Computed values

- CsBeBr₃ (space group C2/m, no. 12), substitutional Se impurity at the Br site (5-fold site), 1 in every 24 substituted: WC (remark: doubtful: it includes the strain energy of another functional's geometry) substitution energy 2.66 eV
- In₂SbBi (space group P4̄m2, no. 115), substitutional Tl impurity at the In site, 1 in every 16 substituted: DFT-LDA (remark: doubtful: it includes the strain energy of another functional's geometry) substitution energy 0.48 eV